{"compound": "(0 0 1)-oriented ErRh3Be2 surface", "space_group": "Imma", "method": "DFT-PBEsol", "E_surf [J m⁻²]": 2.08}